Calculated properties

Task: estimate the DFT (r2SCAN) result for TiIr [P4/mmm] (+0.8% uniaxial strain along [110]).
Answer: average lateral strain -0.290 %

Task: estimate the PET-OMat-S (machine-learned potential) result for orthorhombic Cd$_{2}$Mg$_{2}$SSe$_{2}$Te [No. 38].
Answer: formation energy -0.86 eV atom⁻¹

Task: estimate the DFT (PBEsol) result for rhombohedral MnAgSe$_{2}$ [No. 160].
Answer: cell length a 3.677 angstrom, c lattice constant 20.88 angstrom, ρ 6.537 g/cm³ and mean distance to the closest neighbouring atom 2.517 angstrom

Task: estimate the DFT (r2SCAN) result for rhombohedral MgSn$_{2}$Pb$_{2}$S$_{5}$ [No. 160].
Answer: atomic volume 24.0 Å3/atom

Q: What does MACE-MPA-0 (machine-learned potential) give for orthorhombic MoCr$_{4}$Ti$_{2}$Ta [No. 47]?
A: The frequency of the lowest Γ-point optical mode (negative values denote imaginary frequencies) is 92.91 cm-1.

Q: What does DFT-LDA give for cubic SnAg [No. 221]?
A: The atomic volume is 20.8 Å3/atom.

Task: estimate the DFT (r2SCAN) result for orthorhombic PbMnSb$_{2}$O$_{8}$ [No. 65].
Answer: ρ 6.969 g/cm³, mean distance to the closest neighbouring atom 1.996 angstrom, cell length a 6.625 angstrom, unit-cell edge length b 7.210 angstrom, c lattice constant 6.321 angstrom and avg. NN distance at the Pb site (6 neighbors) 2.266 angstrom

Q: What does rev-vdW-DF2 give for trigonal Ce$_{2}$GeBr$_{2}$ [No. 164]?
A: The DOS near E$_{F}$ (about ±0.2 eV) is 2.708 states/eV per atom, the spin polarisation near the Fermi level is 89.22 % and the largest atomic spin magnetic moment is 0.831 μ_B.

Q: What does DFT (PBEsol) give for cubic Cu$_{4}$AuLa [No. 216] (remark: doubtful)?
A: The DOS near E$_{F}$ (about ±0.2 eV) is 0.489 states/eV per atom.

Task: estimate the DFT (PBEsol) result for cubic AlOsNbMg [No. 216] (remark: doubtful: the gap is so narrow that the bands may be inverted).
Answer: directional harmonic mean hole mass ⟨1/m$_{h}$*⟩⁻¹ 0.508 mₑ

Q: What does sX-LDA give for monoclinic Pb$_{5}$H$_{10}$N$_{2}$Te$_{2}$ [No. 15] (at 6 GPa)?
A: The calculated bandgap energy is 0.79 eV.

Task: estimate the DFT (r2SCAN) result for Sn5Pb2Si3 [Imm2] (on the lattice of Sn5Ge2Si3).
Answer: DOS near E$_{F}$ (about ±0.2 eV) 0.166 states/eV per atom

Task: estimate the HLE16 result for tetragonal BiSrCs [No. 129] (at 3 GPa).
Answer: electron effective mass 0.26 mₑ

Q: What does PET-MAD-S 1.6 (machine-learned potential) give for Cs2SrZn2S4 [C2/m]?
A: The VRH shear modulus G is 17.44 GPa, the Hill-averaged Young's modulus is 43.05 GPa, the Voigt-Reuss-Hill Poisson ratio ν$_{VRH}$ is 0.234, the aggregate compressional wave velocity V$_{P}$ is 3.543 km/s, the transverse wave speed c$_{T}$ in a polycrystalline solid is 2.087 km/s and the elastic-constant Debye temperature T$_{D}$ is 226.2 K.

Q: What does hybrid DFT (HSE06) give for RuCo6Ag3 [P3m1] (remark: doubtful)?
A: The atomic volume is 14.4 Å3/atom.

Task: estimate the PBEsol+D3(BJ) result for tetragonal Au$_{5}$CdP [No. 123].
Answer: formation energy 0.01 eV atom⁻¹

Task: estimate the DFT (r2SCAN) result for Ag4Al [R-3m].
Answer: elastic modulus C$_{33}$ 170.8 GPa, elastic modulus C$_{44}$ 27.67 GPa, Voigt-Reuss-Hill Poisson ratio ν$_{VRH}$ 0.365, aggregate compressional wave velocity V$_{P}$ 4.014 km/s, transverse wave speed c$_{T}$ in a polycrystalline solid 1.848 km/s and elastic-constant Debye temperature T$_{D}$ 241.5 K

Task: estimate the DFT (r2SCAN) result for SrCo2NiF8 [P2/m] (remark: not the ground state; doubtful).
Answer: electron effective mass 3.68 mₑ

Task: estimate the r2SCAN+D3(BJ) result for monoclinic AlGa$_{3}$N$_{2}$P$_{2}$ [No. 6] (remark: doubtful: it includes the strain energy of another functional's geometry).
Answer: formation energy -0.54 eV atom⁻¹

Q: What does rev-vdW-DF2 give for trigonal Sn$_{2}$ZrSe$_{6}$ [No. 163] (on the lattice of ZrSn2S6)?
A: The DOS near E$_{F}$ (about ±0.4 eV) is 0.341 states/eV per atom.

Q: What does EV93 give for orthorhombic Ru$_{4}$Ti$_{3}$Ge$_{4}$ [No. 71] (on the lattice of Hf3Ru4Ge4)?
A: The DOS near E$_{F}$ (about ±0.4 eV) is 0.842 states/eV per atom.

Task: estimate the hybrid DFT (HSE06) result for N-Nb$_{2}$O$_{5}$ [No. 12] (-1.5% biaxial strain in the (100) plane) (remark: doubtful: the result may have an error that comes from the set-up or the analysis).
Answer: longest Nb–neighbour distance in the first coordination sphere 2.343 angstrom

Task: estimate the DFT (PBEsol) result for Cs2NiIClBr2 [Pm] (on the lattice of Cs2PtIClBr2).
Answer: VRH shear modulus G 5.57 GPa, Hill-averaged Young's modulus 13.78 GPa, Voigt-Reuss-Hill Poisson ratio ν$_{VRH}$ 0.237, aggregate compressional wave velocity V$_{P}$ 2.069 km/s and transverse wave speed c$_{T}$ in a polycrystalline solid 1.215 km/s

Task: estimate the DFT (PBEsol) result for rhombohedral KB$_{2}$BiO$_{6}$ [No. 148] (remark: doubtful).
Answer: directional harmonic mean hole mass ⟨1/m$_{h}$*⟩⁻¹ 5.269 mₑ

Q: What does vdW-DF2 give for cubic InCoRuZr [No. 216] (remark: doubtful: it includes the strain energy of another functional's geometry)?
A: The formation energy is -0.11 eV atom⁻¹.

Q: What does hybrid DFT (HSE06) give for monoclinic MoZn$_{2}$O$_{5}$ [No. 5]?
A: The formation energy is -1.65 eV atom⁻¹.

Q: What does DFT (r2SCAN) give for rhombohedral FeNb$_{3}$Zr [No. 160]?
A: The DOS near E$_{F}$ (about ±0.2 eV) is 0.952 states/eV per atom.

Q: What does PBEsol+SOC give for hexagonal Na$_{2}$Ag$_{2}$GeSn [No. 187]?
A: The formation energy is -0.05 eV atom⁻¹.

Task: estimate the MACE-MPA-0 (machine-learned potential) result for cubic Zn$_{4}$Pt$_{4}$RhIr$_{3}$Hf$_{4}$ [No. 215].
Answer: frequency of the lowest Γ-point optical mode (negative values denote imaginary frequencies) 44.62 cm-1

Task: estimate the DFT (r2SCAN) result for SrCu2O4 [I41/a].
Answer: formation energy -1.48 eV atom⁻¹

Q: What does r2SCAN+D3(BJ) give for monoclinic C$_{6}$H$_{18}$Si$_{2}$Te [No. 15]?
A: The directional harmonic mean hole mass ⟨1/m$_{h}$*⟩⁻¹ is 3.227 mₑ.

Q: What does WC give for tetragonal InNi$_{3}$ [No. 139]?
A: The DOS near E$_{F}$ (about ±0.2 eV) is 1.366 states/eV per atom and the average band velocity magnitude at E$_{F}$ is 1.837 10⁵ m/s.